DFT results

amorphous mixed oxide of indium, gallium and zinc in the atomic proportions 5:1:3, In atom (bonded to 5 O; 3.95 Å from the defect) at an O vacancy with one H 3.7 Å away (charge +1; as H on metal; the missing O was bonded to 3 In and 1 Zn; the metals nearest to the vacant site are Zn at 1.6 Å, In at 2.1 Å, In at 2.6 Å, Zn at 3.0 Å and In at 3.0 Å)
functional: HSE06 on r2SCAN geometries
remark: such values missed their lab check, which had only other elements; a learned potential made the glass
C_Q(¹¹⁵In): 230 MHz

F-43m AlAs with [Cd_Al] = 1.4×10²¹ cm⁻³ (6.25% of Al sites), neutral dopants in a periodic supercell, undoped r2SCAN lattice parameters, without SOC
functional: LAK on r2SCAN geometries
remark: not checked against measurements
VBM position above EF: 0.179 eV
Fermi level position below the conduction band minimum: 2.217 eV

aqueous silicon–silicon bond oxidation in the SiF3–Si(OH)3 cluster model of Si with peracetic acid as the oxidizer, explicit solvation by 3 extra waters, 1 molar etchant, oxidation in more than one elementary step
functional: PBE0-D3(BJ)/SMD//B3LYP-D4
remark: this method missed its lab check
Gibbs free energy of activation ΔG‡ at 25 °C for the greatest climb from the reactants or any previously reached minimum: 22.8 kJ mol⁻¹
log10(k_Eyring/s⁻¹) per bond at 25 °C with 1 mol/L etchant: 8.8

TaB2 [P6/mmm], V migration by the vacancy mechanism, on Ta's site, paired with a vacancy of Ta
functional: PBEsol on r2SCAN geometries
remark: the same calculation in r2SCAN missed its lab check
Ea for diffusion at constant cv: 5.95 eV

HfO2 in the polar orthorhombic Pca2_1 structure with Y replacing 12.5% and Ge replacing 6.25% of the cations, charge-balanced by vacancies on 3.12% of the O sites, zero stress, single Hf26Y4Ge2O62 SQS, single domain, axis 1 ∥ long axis, axis 3 ∥ P (fluorite reference)
functional: r2SCAN+rVV10
C33 (clamped-ion): 438 GPa

Ge (germanium) [#227], ordered alloy with Sn substituting for 1 of 16 Ge atoms, neutral Ge15Sn supercell, space group R3m, uniaxial tension along [111], all other stress components relaxed
functional: DFT-r2SCAN
smallest germanium–germanium separation at maximum stress between atoms that were neighbours at zero strain: 2.49 Å
max. Ge-Ge interatomic distance at max. stress (zero-strain neighbor list): 2.97 Å
shortest Ge–Sn bond length at peak stress among bonds present in the unstrained crystal: 2.66 Å
longest Ge-Sn distance at maximum stress among pairs that are neighbours in the undeformed lattice: 2.89 Å

AlN (aluminum nitride), Na_{Al} center, spin-3/2 defect with charge +1 in a roughly C_3v configuration
functional: DD-PBE0 on HSE06 geometries
sum of Al atomic spin populations: -0.01 electrons
sum of N atomic spin populations: 2.93 electrons
sum of Na atomic spin populations: 0.08 electrons

an SnS-type monolayer of PbSnSe2 (Sn and Se above, Pb and Se below), uniform polarization reversal at fixed lattice
functional: HSE06 on r2SCAN+rVV10 geometries
remark: not checked against measurements; not at this method's own saddle
activation barrier for polarization switching: 12.73 meV per 4-atom cell